Simulation summary

In₃AlP₄ in P4̄3m, no. 215 by r²SCAN+rVV10 → formation energy per atom -0.44 eV atom⁻¹
Mg₃Ag₇Hg₂(1 1 0) surface in P4/mmm, no. 123 by r²SCAN → surface energy σ 0.76 J/m2
SrCa2P2 in P-3m1 by diffusion Monte Carlo on cohesion (with LDA's fixed nodes) → DMC cohesive energy 3.72 eV atom⁻¹
Ti₄MoCo in Cmmm, no. 65 by PBEsol+DMFT at 600 K with a fixed double counting, paramagnetic → Eg (DMFT, paramagnetic) 0.0 eV, ratio of the DMFT effective mass to the band mass 1.22, γ_DMFT per f.u. 30.5 mJ/(mol K²), maximum DMFT instantaneous local moment √⟨m_z²⟩ 1.70 Bohr magnetons, largest persistent on-site moment along one axis in the paramagnetic DMFT solution 0.26 Bohr magnetons
ScHf₂N₃(101̄3) surface in P3̄m1, no. 164 by r²SCAN → work function φ 2.68 eV
Sr₂FePdO₆ in R3̄, no. 148 by r²SCAN → total magnetic moment per atom 0.00 μ_B/atom
AgBSe₂ in I4̄2d, no. 122 by DD-RSH-CAM with spin-orbit coupling → theoretical DD-RSH-CAM minimum direct gap minus fundamental gap 0.01 eV
Hf4GaN2 in Cmcm, (023) surface by r²SCAN → work function φ 3.55 eV
Rb₂LiSbCl₆ in Fm3̄m, no. 225, gap: G0W0, wavelength: 589, thickness: 500 by r²SCAN with independent particles and G0W0's gap, at long wavelengths → zero-frequency IPA refractive index n(0) 1.78, long-wavelength birefringence in the independent-particle approximation 0.000
Mg2ZnSe2S in Cmc21 by derived from G₀W₀@HSE06 → Eg(G0W0) − Eg(HSE06) 0.91 eV
BeCdSi2P4 in I-42m by r²SCAN → formation energy per atom -0.29 eV atom⁻¹
Ag₂Al₅(101̄7) surface in R3̄m, no. 166 by r²SCAN → surface energy σ 0.74 J/m2
Cu2HgGeSeS3 in Cm, (110) surface by r²SCAN → surface energy σ 0.42 J/m2
ErNbSi in P4/nmm by r²SCAN (remark: 4f moments left out) → largest atomic magnetic moment 0.19 Bohr magnetons, magnetization 0.12 T, absolute spin polarisation at the Fermi level 26 %
OsSi2 in Cmce by r²SCAN → formation energy per atom -0.48 eV atom⁻¹ [experiment: formation enthalpy -0.356 eV/atom (298 K)]
BaCa₂As₂ in P3̄m1, no. 164 by the RPA on formation and cohesion (on r²SCAN's orbitals) → formation energy from exact exchange plus RPA correlation (EXX+RPA) -1.34 eV atom⁻¹, cohesive energy E_coh from ACFDT-RPA 3.45 eV atom⁻¹
Nb₃Ni₃C in Fd3̄m, no. 227 by r²SCAN → bulk modulus B 219 GPa
Sc₄SiN₃ in C2/m, no. 12 by HSE → total magnetic moment per atom 0.00 μ_B/atom
Magnéli phase tetravanadium heptoxide by r²SCAN+U → largest atomic magnetic moment 1.43 Bohr magnetons, magnetization 0.63 T, FM stabilisation energy against the most favourable competing order 7 meV per magnetic atom
Sr₄V₄O₁₁ in C2/m, no. 12 by HSE → total magnetic moment per atom 0.00 μ_B/atom
TaNbC₂ in R3̄m, no. 166 by r²SCAN → volume 11.2 Å3/atom
RhAu₈(3 0 1) surface in I4/mmm, no. 139 by r²SCAN → work function φ 5.26 eV
Nd₃Th₈ in R3̄m, no. 166 by r²SCAN (remark: 4f moments left out) → total magnetic moment per atom 0.00 μ_B/atom
LiGaGe-type lithium zinc antimonide by r²SCAN → formation energy per atom -0.45 eV atom⁻¹
TiW₃ in Immm, no. 71 by r²SCAN → shear modulus μ 94 GPa, Young's modulus of elasticity 252 GPa
TlSe-type thallium indium diselenide(1 1 0) surface by r²SCAN+rVV10 → surface energy σ 0.31 J/m2
monoclinic potassium tetrafluoroargentate(II) by r²SCAN+DMFT at 600 K → proportion of the DMFT states at the poorer bandgap edge belonging to one kind of magnetic ion 88 %
Pt₂HfSi in Cmcm, no. 63 by derived from the RPA on the volume (on r²SCAN's orbitals) → density (RPA) 15.65 g/cc
AgSn₂Te₃ in Immm, no. 71 by derived from r²SCAN and from the RPA on the volume (on r²SCAN's orbitals) → RPA contraction 2.6 %
ScV₂O₆ in Cm, no. 8 by r²SCAN+U → volume 11.2 Å3/atom
CuFeO₃ in P2₁2₁2₁, no. 19 by r²SCAN+U+rVV10 → density ρ 5.48 g/cc, formation energy ΔEcp relative to the most competing phases 157 meV/atom
Nb3Te4 in P63/m by r²SCAN → total magnetic moment per atom 0.00 μ_B/atom